According to ωB97X-D3(BJ), the transition state of the gas-phase silylation Ti(CH3)2Cp2 + Si2H6 → Ti(SiH3)(CH3)Cp2 + SiH3CH3 (on the S = 0 spin surface) has a Si-C distance (forming bond) of 1.90 Å and a Si-C Mayer bond order (forming bond) of 0.95.
According to B3LYP-D4/C-PCM, TS1 in water for the OH⁻ ion breaking the Si-C linkage of Si(OH)₃-CH₃ (cluster model for a low-k organosilicate dielectric) (1 further explicit water, etchant at 1 mol/L, associative path; at this point: Si-O forms and H transfer) has a Si-C distance (bond to the leaving group) of 1.866 Å, a magnitude of the imaginary frequency of 202 cm-1, a Si-O distance (forming bond) of 2.326 Å and an angle between the forming bond and the bond to the leaving group of 84 degrees.